Relaxed structures from a DFT study of an O vacancy near the interface of amorphous Al2O3 on ZnO(11-20)

They can include metastable forms and reference structures, such as a clean host or a free molecule. Learned potentials proposed many of the starting structures, and made any amorphous part.

A periodic cell (Al50O138Zn64, charge +1, net moment 1 μB), relaxed in HSE06:
252
Lattice="11.2082 0 0 0 10.4233 0 0 0 24.4161" pbc="T T T"
Zn 7.535 2.707 0.25
O 3.929 7.171 0.502
O 9.669 1.763 0.56
Zn 3.826 5.168 0.607
O 7.554 10.052 0.582
Zn 9.549 10.223 0.578
O 1.858 4.631 0.726
O 7.561 4.618 0.678
O 3.784 2.089 0.834
Zn 1.866 2.637 0.778
O 9.466 7.292 0.805
Zn 1.977 7.92 0.757
Zn 7.626 7.939 0.816
O 1.994 9.823 0.785
Zn 3.736 0.079 0.93
Zn 9.315 5.265 0.92
O 6.722 2.091 2.183
Zn 6.644 5.205 2.241
Zn 6.723 0.136 2.301
Zn 10.347 2.533 2.25
O 4.73 4.657 2.272
O 6.681 7.207 2.345
Zn 4.825 7.812 2.255
O 4.87 9.805 2.327
O 10.377 9.785 2.325
Zn 1.033 10.407 2.339
O 1.039 1.977 2.367
Zn 4.879 2.69 2.391
O 10.404 4.534 2.352
O 1.116 7.192 2.415
Zn 10.469 7.828 2.412
Zn 1.034 5.238 2.452
O 3.904 1.974 3.939
O 9.478 1.969 3.919
Zn 7.616 2.626 3.854
O 7.585 4.601 3.909
Zn 3.873 5.232 3.949
O 3.908 7.211 3.901
O 7.611 9.798 3.894
Zn 2.023 2.577 3.973
O 2.019 4.56 3.989
Zn 9.461 5.175 3.989
O 9.488 7.159 3.983
Zn 2.041 7.839 4.014
Zn 7.619 7.809 3.964
O 2.024 9.812 3.971
Zn 3.902 10.409 3.958
Zn 9.479 10.411 3.956
O 6.713 1.961 5.507
Zn 10.43 2.565 5.543
Zn 6.691 5.191 5.544
Zn 6.711 10.401 5.544
O 1.096 1.954 5.596
Zn 4.844 2.588 5.56
O 10.431 4.546 5.582
O 4.816 4.572 5.554
Zn 1.09 5.177 5.619
O 1.103 7.16 5.615
O 6.702 7.171 5.59
Zn 4.836 7.794 5.551
Zn 10.435 7.781 5.593
O 4.841 9.772 5.557
O 10.425 9.764 5.573
Zn 1.085 10.397 5.593
Zn 7.657 2.55 7.132
O 7.64 4.532 7.146
O 3.917 1.942 7.174
O 9.527 1.921 7.184
Zn 2.045 2.561 7.212
O 2.034 4.542 7.231
Zn 9.514 5.147 7.22
Zn 3.9 5.171 7.192
O 9.514 7.131 7.214
O 3.913 7.151 7.181
Zn 2.04 7.771 7.234
Zn 7.647 7.768 7.207
O 7.646 9.746 7.157
O 2.032 9.753 7.201
Zn 3.903 10.382 7.17
Zn 9.515 10.362 7.222
O 6.749 1.904 8.774
Zn 10.473 2.515 8.797
Zn 4.887 2.553 8.769
O 4.84 4.536 8.819
O 10.457 4.496 8.834
Zn 6.713 5.148 8.757
Zn 10.468 7.741 8.814
Zn 4.857 7.762 8.795
O 4.854 9.738 8.771
Zn 6.732 10.342 8.796
Zn 1.1 10.37 8.82
O 1.147 1.931 8.862
Zn 1.116 5.128 8.871
O 1.13 7.115 8.873
O 6.727 7.128 8.855
O 10.448 9.721 8.852
O 7.663 4.482 10.332
O 9.587 1.829 10.437
O 3.982 1.935 10.396
Zn 7.726 2.5 10.356
Zn 3.914 5.136 10.442
O 3.953 7.115 10.432
O 9.553 7.065 10.427
O 2.033 9.717 10.412
O 7.687 9.675 10.383
Zn 3.891 10.371 10.357
Zn 2.111 2.537 10.474
O 2.042 4.532 10.514
Zn 9.54 5.071 10.48
Zn 7.689 7.709 10.46
Zn 2.086 7.751 10.459
Zn 9.563 10.256 10.544
O 4.91 9.733 11.92
O 6.796 1.833 12.033
Zn 10.627 2.376 11.998
Zn 4.891 2.49 12.05
Zn 6.803 5.081 11.997
O 10.523 4.351 12.082
O 4.895 4.514 12.123
Zn 10.454 7.615 12.076
Zn 4.868 7.743 12.06
Zn 1.18 10.245 12.142
Zn 6.803 10.215 12.075
O 1.305 1.802 12.153
Zn 1.16 5.104 12.229
O 6.723 7.061 12.248
O 1.213 7.17 12.238
O 10.493 9.599 12.23
O 8 4.141 13.155
O 9.224 6.516 13.226
O 8.03 9.251 13.248
O 2.646 9.434 13.23
O 3.74 1.625 13.383
O 9.298 1.551 13.422
Al 7.749 2.455 13.413
O 3.74 6.802 13.416
O 2.478 4.202 13.453
Al 4.146 10.333 13.489
Al 9.659 4.826 13.635
Al 4.024 5.059 13.618
Al 7.83 7.535 13.603
Al 2.274 7.778 13.58
Al 2.185 2.403 13.744
Al 9.568 9.938 13.916
O 0.228 5.557 14.336
O 0.591 2.874 14.383
O 5.522 10.011 14.449
O 11.068 0.261 14.631
O 6.754 2.033 14.801
Al 10.396 1.959 14.832
O 5.002 4.392 14.949
O 9.886 8.333 14.864
O 9.538 3.729 15.079
Al 11.117 7.07 15.139
O 1.328 8.129 15.087
Al 1.331 4.372 15.254
Al 6.786 0.284 15.361
O 7.465 7.194 15.361
O 8.552 0.023 15.534
O 2.754 5.579 15.743
Al 0.974 9.861 15.715
O 2.394 0.387 15.75
O 2.566 3.01 15.767
Al 6.137 3.221 15.961
Al 3.779 4.202 16.305
O 4.911 7.713 16.284
Al 8.934 7.739 16.262
Al 6.153 6.429 16.414
O 6.925 4.828 16.527
O 10.189 1.872 16.613
O 10.289 6.625 16.635
Al 10.089 3.633 16.74
Al 3.148 1.538 16.856
O 0.443 4.42 16.857
O 4.659 2.757 16.971
Al 3.416 6.794 16.982
O 6.319 10.396 17.024
Al 9.497 0.265 17.052
O 11.063 9.739 17.219
O 7.237 2.499 17.317
O 4.613 5.462 17.486
Al 5.008 9.148 17.58
O 1.737 6.882 17.741
O 8.645 8.685 17.669
O 3.946 0.114 17.849
Al 7.514 4.084 17.979
Al 0.216 5.947 17.982
O 9.229 4.354 18.127
Al 6.988 1.057 18.281
O 2.158 1.641 18.432
O 3.893 7.94 18.411
O 8.689 0.658 18.618
O 2.815 4.198 18.831
Al 7.519 8.216 18.889
Al 11.107 9.038 18.869
Al 4.546 4.492 19.018
Al 1.35 3.086 19.11
O 10.686 7.316 19.124
Al 2.833 0.179 19.188
O 6.298 4.108 19.244
Al 2.382 7.704 19.167
O 6.12 9.243 19.162
O 1.635 9.284 19.299
O 10.9 2.384 19.416
O 0.4 4.757 19.377
Al 10.004 3.943 19.747
O 6.293 1.461 19.965
Al 9.696 1.254 20.085
O 8.628 2.775 20.228
O 10.384 9.941 20.205
O 8.087 7.685 20.445
O 2.199 6.666 20.485
Al 5.673 10.291 20.525
Al 6.974 3.096 20.591
Al 9.771 6.96 20.636
Al 2.374 4.84 20.669
O 3.884 10.334 20.67
O 4.229 4.75 20.754
O 1.828 3.079 20.861
O 9.471 5.223 20.879
O 6.873 4.389 21.809
O 11.018 7.617 21.753
O 6.64 9.639 21.845
O 1.366 0.201 22.027
O 10.111 1.184 21.955
Al 10.874 9.956 21.963
Al 5.285 5.085 22.11
O 5.438 6.845 22.14
Al 1.591 7.104 22.14
Al 7.074 7.775 22.12
Al 1.659 2.003 22.191
O 1.842 5.29 22.35
Al 3.108 10.127 22.357
Al 8.664 4.95 22.498
O 2.913 8.291 22.528
O 3.294 1.585 22.725
O 8.487 6.805 22.73
O 8.771 3.293 23.05
Al 10.113 2.285 23.349
Al 4.561 7.931 23.404
O 10.173 9.233 23.428
O 0.664 2.798 23.461
O 4.618 4.166 23.485
Al 10.227 7.374 23.53
O 6.124 1.57 23.601
O 10.293 5.317 23.565
O 4.512 9.814 23.56
Al 6.356 10.155 23.611
Al 4.557 2.393 23.668
Al 0.838 5.08 23.745
O 6.377 8.239 23.803
O 0.863 6.986 23.895

A periodic cell (Al50O138Zn64), relaxed in HSE06:
252
Lattice="11.2082 0 0 0 10.4233 0 0 0 24.4161" pbc="T T T"
Zn 7.53 2.704 0.245
O 3.935 7.165 0.496
O 9.645 1.747 0.574
Zn 3.826 5.161 0.604
O 7.542 10.036 0.583
Zn 9.536 10.208 0.576
O 1.851 4.636 0.733
O 7.551 4.605 0.708
O 3.774 2.087 0.833
Zn 1.85 2.628 0.773
O 9.458 7.287 0.803
Zn 1.984 7.922 0.753
Zn 7.614 7.921 0.794
O 1.994 9.819 0.809
Zn 3.738 0.076 0.911
Zn 9.306 5.255 0.906
O 6.711 2.086 2.199
Zn 10.337 2.53 2.249
Zn 4.821 7.814 2.248
Zn 6.717 0.132 2.296
O 4.72 4.657 2.28
Zn 6.634 5.205 2.257
O 6.676 7.209 2.345
O 4.861 9.805 2.327
O 10.372 9.783 2.33
Zn 1.025 10.412 2.348
O 1.031 1.982 2.379
Zn 4.869 2.687 2.387
O 10.396 4.534 2.353
O 1.113 7.192 2.415
Zn 10.463 7.824 2.403
Zn 1.026 5.237 2.457
O 3.899 1.979 3.946
O 9.474 1.973 3.927
Zn 7.609 2.629 3.859
O 7.581 4.604 3.923
O 3.905 7.217 3.902
O 7.605 9.802 3.897
Zn 2.018 2.582 3.979
O 2.013 4.566 3.997
Zn 3.867 5.237 3.954
Zn 9.457 5.178 3.989
O 9.487 7.163 3.984
Zn 2.036 7.844 4.013
Zn 7.616 7.814 3.961
O 2.019 9.817 3.981
Zn 3.897 10.414 3.955
Zn 9.475 10.415 3.958
O 6.712 1.969 5.518
Zn 10.427 2.573 5.549
Zn 6.709 10.409 5.548
O 1.094 1.963 5.606
Zn 4.842 2.596 5.565
O 4.813 4.581 5.559
O 10.427 4.555 5.586
Zn 1.086 5.186 5.628
Zn 6.689 5.2 5.557
O 1.102 7.169 5.618
O 6.702 7.181 5.592
Zn 4.835 7.803 5.552
Zn 10.434 7.789 5.594
O 4.838 9.781 5.556
O 10.422 9.773 5.575
Zn 1.082 10.405 5.601
Zn 7.659 2.56 7.144
O 9.529 1.932 7.192
O 3.919 1.952 7.181
Zn 2.046 2.57 7.225
O 7.64 4.543 7.154
O 2.034 4.551 7.233
Zn 3.9 5.18 7.203
Zn 9.514 5.157 7.231
O 9.516 7.141 7.215
O 3.915 7.161 7.181
Zn 2.042 7.781 7.241
Zn 7.648 7.779 7.215
O 2.033 9.763 7.204
O 7.647 9.757 7.159
Zn 3.904 10.392 7.174
Zn 9.516 10.372 7.231
O 6.755 1.915 8.782
Zn 10.477 2.523 8.813
Zn 4.891 2.563 8.782
O 4.843 4.546 8.821
O 10.457 4.506 8.84
Zn 6.717 5.16 8.773
Zn 4.863 7.772 8.801
Zn 10.471 7.75 8.822
O 4.86 9.748 8.766
Zn 1.104 10.379 8.832
Zn 6.737 10.353 8.807
O 1.152 1.94 8.872
Zn 1.118 5.136 8.882
O 1.135 7.124 8.876
O 6.734 7.14 8.86
O 10.452 9.73 8.852
O 7.666 4.491 10.34
O 9.594 1.837 10.446
O 3.993 1.944 10.405
Zn 7.731 2.507 10.376
O 3.961 7.12 10.427
O 9.561 7.073 10.427
O 2.046 9.72 10.407
O 7.692 9.688 10.385
Zn 3.902 10.38 10.364
Zn 2.12 2.541 10.498
O 2.048 4.536 10.509
Zn 3.922 5.14 10.46
Zn 9.543 5.079 10.5
Zn 7.696 7.722 10.479
Zn 2.094 7.754 10.47
Zn 9.57 10.262 10.559
O 4.923 9.73 11.908
O 6.804 1.841 12.043
Zn 10.641 2.375 12.02
Zn 6.804 5.088 12.019
Zn 4.897 2.505 12.076
O 10.533 4.353 12.086
O 4.898 4.525 12.126
Zn 10.467 7.616 12.088
Zn 4.881 7.74 12.066
Zn 6.811 10.222 12.102
O 1.316 1.795 12.162
Zn 1.17 5.097 12.24
O 6.74 7.071 12.246
O 1.227 7.166 12.239
O 10.525 9.599 12.214
Zn 1.202 10.245 12.154
O 8.017 4.143 13.147
O 9.235 6.515 13.211
O 8.084 9.248 13.207
O 2.674 9.419 13.216
O 9.311 1.55 13.419
O 3.747 1.614 13.38
Al 7.766 2.46 13.425
O 2.477 4.179 13.434
O 3.755 6.791 13.4
Al 4.165 10.329 13.489
Al 9.672 4.832 13.648
Al 4.013 5.047 13.647
Al 7.857 7.548 13.604
Al 2.297 7.768 13.584
Al 2.195 2.387 13.786
Al 9.601 9.934 13.914
O 0.231 5.563 14.342
O 0.585 2.879 14.377
O 5.58 10.013 14.401
O 11.105 0.27 14.602
O 6.784 2.031 14.812
Al 10.401 1.95 14.84
O 4.961 4.252 14.902
O 9.949 8.346 14.856
O 9.532 3.725 15.084
O 1.369 8.133 15.09
Al 11.155 7.078 15.161
Al 1.325 4.368 15.263
Al 6.811 0.288 15.361
O 7.542 7.289 15.354
O 8.575 -0.001 15.521
O 2.426 0.414 15.692
O 2.781 5.57 15.684
Al 1.005 9.875 15.7
O 2.544 3.008 15.78
Al 6.127 3.237 15.947
Al 3.788 4.184 16.295
O 4.943 7.704 16.305
Al 8.987 7.811 16.294
O 6.856 4.889 16.486
O 10.176 1.847 16.609
Al 6.379 6.635 16.626
O 10.315 6.653 16.648
Al 10.065 3.605 16.754
Al 3.162 1.525 16.861
O 0.418 4.412 16.851
O 6.331 0.002 17.019
O 4.648 2.72 16.973
Al 3.466 6.766 16.976
Al 9.49 0.215 17.083
O 11.132 9.767 17.2
O 7.226 2.568 17.316
O 4.514 5.39 17.531
Al 5.036 9.119 17.605
O 1.758 6.829 17.719
O 8.81 8.815 17.717
O 3.939 0.075 17.826
Al 7.469 4.184 17.948
Al 0.223 5.925 17.982
O 9.203 4.351 18.131
Al 6.993 1.106 18.26
O 2.153 1.601 18.438
O 3.89 7.925 18.425
O 8.686 0.737 18.617
Al 7.505 8.081 18.744
Al 11.074 9.026 18.837
O 2.78 4.133 18.906
Al 4.509 4.457 19.042
Al 1.334 3.037 19.138
O 10.711 7.295 19.126
Al 2.366 7.666 19.145
O 6.157 9.227 19.141
Al 2.831 0.125 19.169
O 6.282 4.12 19.251
O 1.618 9.247 19.296
O 10.882 2.37 19.403
O 0.387 4.734 19.378
Al 9.989 3.935 19.742
O 6.287 1.47 19.951
Al 9.683 1.25 20.086
O 10.379 9.939 20.192
O 8.64 2.777 20.29
O 8.08 7.678 20.398
O 2.188 6.638 20.477
Al 5.699 10.273 20.48
Al 6.972 3.099 20.567
Al 9.755 6.967 20.612
Al 2.348 4.805 20.679
O 3.899 10.31 20.651
O 4.21 4.712 20.785
O 1.767 3.05 20.904
O 9.475 5.226 20.876
O 11.009 7.63 21.747
O 6.878 4.373 21.817
O 6.64 9.642 21.833
Al 10.87 9.924 21.946
O 1.371 0.157 22.03
O 10.119 1.165 21.966
Al 5.288 5.071 22.108
O 5.442 6.83 22.125
Al 1.589 7.102 22.117
Al 7.082 7.774 22.057
Al 1.641 1.954 22.212
Al 3.125 10.105 22.327
O 1.831 5.287 22.361
Al 8.663 4.944 22.474
O 2.925 8.271 22.517
O 3.295 1.561 22.722
O 8.483 6.803 22.715
O 8.793 3.308 23.088
Al 10.112 2.26 23.36
Al 4.572 7.914 23.387
O 10.159 9.227 23.428
O 0.665 2.727 23.503
O 4.626 4.157 23.497
Al 10.212 7.373 23.517
O 6.12 1.56 23.617
O 10.298 5.331 23.569
O 4.511 9.798 23.557
Al 6.355 10.142 23.596
Al 4.551 2.382 23.663
Al 0.84 5.127 23.764
O 6.384 8.228 23.775
O 0.863 7.008 23.891

A periodic cell (Al50O139Zn64), relaxed in r2SCAN:
253
Lattice="11.2082 0 0 0 10.4233 0 0 0 24.4161" pbc="T T T"
Zn 7.526 2.72 0.257
O 3.956 7.17 0.515
O 9.734 1.735 0.597
Zn 3.845 5.172 0.612
O 7.586 10.06 0.591
Zn 9.58 10.207 0.597
O 7.552 4.631 0.699
O 3.801 2.091 0.844
Zn 1.888 2.63 0.807
O 1.888 4.623 0.76
O 9.487 7.281 0.842
Zn 2.001 7.918 0.775
Zn 7.655 7.94 0.818
O 2.008 9.819 0.819
Zn 3.752 0.083 0.93
Zn 9.317 5.25 0.941
O 6.742 2.1 2.186
Zn 6.747 0.144 2.297
Zn 10.363 2.534 2.269
O 4.74 4.663 2.286
Zn 6.646 5.227 2.257
Zn 4.837 7.825 2.252
O 4.891 9.816 2.334
O 1.057 1.977 2.397
Zn 4.899 2.698 2.397
O 10.419 4.531 2.376
O 1.135 7.193 2.437
O 6.692 7.223 2.354
Zn 10.49 7.824 2.434
O 10.393 9.78 2.357
Zn 1.041 10.412 2.361
Zn 1.047 5.242 2.465
O 3.917 1.984 3.942
O 9.483 1.978 3.936
Zn 7.624 2.64 3.857
O 7.591 4.612 3.918
Zn 3.877 5.248 3.949
O 3.918 7.224 3.898
O 7.618 9.81 3.901
Zn 3.912 0 3.952
Zn 9.485 0.001 3.97
Zn 2.039 2.588 3.992
O 2.03 4.568 4.008
Zn 9.466 5.184 3.999
O 9.492 7.164 3.996
Zn 7.629 7.825 3.968
Zn 2.054 7.854 4.029
O 2.037 9.824 3.993
O 6.718 1.977 5.508
O 4.822 4.586 5.549
Zn 6.695 5.209 5.55
Zn 4.843 7.814 5.544
Zn 6.712 10.42 5.543
O 1.097 1.968 5.606
Zn 4.851 2.606 5.562
Zn 10.433 2.581 5.555
O 10.432 4.559 5.594
Zn 1.086 5.195 5.623
O 1.103 7.174 5.618
O 6.703 7.186 5.587
Zn 10.439 7.798 5.597
O 4.844 9.789 5.559
O 10.427 9.778 5.586
Zn 1.084 10.415 5.602
Zn 7.656 2.567 7.139
O 7.641 4.545 7.145
O 9.523 1.935 7.186
O 3.912 1.959 7.164
Zn 2.042 2.581 7.223
O 2.033 4.558 7.228
Zn 3.895 5.192 7.175
Zn 9.511 5.162 7.233
O 9.507 7.142 7.201
O 3.907 7.17 7.16
Zn 2.038 7.793 7.237
Zn 7.645 7.785 7.207
O 2.028 9.771 7.207
O 7.64 9.762 7.152
Zn 3.895 10.403 7.165
Zn 9.507 10.379 7.233
O 6.742 1.92 8.772
Zn 10.461 2.527 8.811
Zn 4.882 2.57 8.762
O 4.842 4.55 8.784
O 10.446 4.505 8.841
Zn 6.716 5.164 8.76
O 6.713 7.141 8.836
Zn 4.851 7.789 8.774
Zn 10.458 7.761 8.801
O 4.839 9.763 8.768
Zn 1.083 10.391 8.823
Zn 6.718 10.362 8.788
O 1.137 1.948 8.86
Zn 1.097 5.147 8.861
O 1.118 7.131 8.857
O 10.435 9.735 8.854
O 7.661 4.485 10.326
O 9.57 1.823 10.429
O 3.965 1.958 10.377
Zn 7.716 2.508 10.37
Zn 3.9 5.161 10.385
O 3.937 7.141 10.392
O 9.525 7.067 10.376
O 2.006 9.733 10.41
O 7.666 9.687 10.36
Zn 3.858 10.397 10.353
Zn 2.092 2.563 10.482
O 2.031 4.555 10.486
Zn 9.535 5.077 10.507
Zn 7.664 7.716 10.459
Zn 2.066 7.766 10.453
Zn 9.544 10.252 10.562
O 4.881 9.778 11.919
O 6.779 1.851 12.044
Zn 10.602 2.36 12.011
Zn 4.88 2.517 12.03
O 4.897 4.549 12.048
Zn 6.819 5.105 12.003
Zn 10.427 7.604 12.034
Zn 4.87 7.799 12.014
O 1.293 1.825 12.147
O 10.517 4.332 12.089
Zn 6.781 10.241 12.053
Zn 1.122 10.279 12.141
Zn 1.127 5.105 12.215
O 6.712 7.083 12.204
O 1.16 7.166 12.197
O 10.465 9.577 12.227
O 9.209 6.475 13.117
O 7.989 4.144 13.163
O 7.995 9.262 13.198
O 2.585 9.48 13.212
O 3.656 6.901 13.306
O 9.297 1.569 13.403
O 3.74 1.661 13.365
Al 7.743 2.459 13.441
O 2.488 4.228 13.368
Al 3.97 5.185 13.459
Al 2.181 7.827 13.545
Al 4.099 10.357 13.504
Al 7.87 7.54 13.576
Al 9.655 4.807 13.67
Al 2.186 2.452 13.753
Al 9.517 9.88 13.963
O 0.575 2.865 14.405
O 0.147 5.541 14.393
O 5.462 10.003 14.481
O 11.042 0.208 14.615
O 6.759 2.015 14.835
Al 10.375 1.922 14.856
O 4.966 4.941 14.881
O 9.681 8.226 14.903
O 9.504 3.682 15.129
O 1.227 8.131 15.052
O 7.35 7.086 15.219
Al 11.004 7.078 15.186
Al 6.77 0.249 15.356
Al 1.243 4.355 15.358
O 8.531 0.044 15.477
O 2.406 0.391 15.684
O 2.609 3.019 15.684
Al 0.974 9.863 15.713
O 2.622 5.553 15.793
Al 5.937 6.189 15.941
Al 6.384 3.032 16.218
Al 3.837 4.23 16.169
O 4.872 7.652 16.25
O 6.9 4.714 16.36
Al 8.692 7.468 16.428
O 10.159 1.757 16.629
O 10.235 6.552 16.683
Al 3.199 1.517 16.79
O 4.718 2.732 16.796
Al 9.959 3.501 16.842
O 6.354 0.014 17.049
O 0.373 4.287 16.957
Al 3.374 6.753 16.99
Al 9.452 0.088 17.061
O 11.127 9.706 17.222
O 4.57 5.399 17.436
O 7.436 2.569 17.499
O 8.683 8.815 17.576
Al 5.036 9.078 17.557
O 3.958 0.055 17.789
O 1.692 6.868 17.778
O 7.504 6.646 17.883
Al 7.512 4.823 17.994
Al 0.166 5.9 18.02
O 9.232 4.423 18.201
Al 7.1 1.086 18.299
O 2.214 1.646 18.379
O 3.904 7.881 18.415
O 8.748 0.6 18.685
O 2.807 4.199 18.855
Al 7.65 8.145 18.86
Al 11.15 9.033 18.877
Al 4.529 4.55 19.024
Al 1.353 3.076 19.065
O 10.667 7.323 19.142
O 6.166 9.11 19.127
Al 2.873 0.173 19.151
O 6.307 4.235 19.198
Al 2.392 7.686 19.182
O 1.677 9.282 19.315
O 10.905 2.383 19.368
O 0.423 4.766 19.463
Al 10.003 3.932 19.785
O 6.307 1.452 19.927
Al 9.738 1.24 20.099
O 10.458 9.935 20.239
O 8.683 2.747 20.331
Al 7.004 3.129 20.461
O 2.213 6.66 20.51
O 8.159 7.744 20.498
Al 5.729 10.24 20.454
O 3.931 10.315 20.638
Al 2.33 4.816 20.658
Al 9.801 6.96 20.667
O 1.816 3.03 20.846
O 4.215 4.747 20.771
O 9.471 5.225 20.916
O 6.891 4.36 21.779
O 11.05 7.594 21.791
O 6.652 9.645 21.839
O 10.178 1.184 21.994
Al 10.919 9.942 21.994
O 1.411 0.181 22.066
Al 5.307 5.075 22.098
O 5.477 6.838 22.146
Al 7.116 7.784 22.119
Al 1.68 1.991 22.203
Al 1.623 7.083 22.166
Al 3.16 10.121 22.334
O 1.85 5.258 22.365
Al 8.648 4.932 22.513
O 2.949 8.279 22.539
O 3.333 1.59 22.715
O 8.489 6.785 22.781
O 8.79 3.295 23.135
Al 10.143 2.28 23.385
Al 4.593 7.924 23.408
O 0.701 2.817 23.489
O 4.651 4.177 23.503
O 10.202 9.212 23.459
O 6.145 1.573 23.641
O 10.314 5.312 23.601
Al 10.255 7.345 23.561
O 4.533 9.815 23.572
Al 6.379 10.165 23.61
Al 4.58 2.401 23.672
Al 0.858 5.038 23.767
O 6.405 8.25 23.813
O 0.902 6.965 23.93
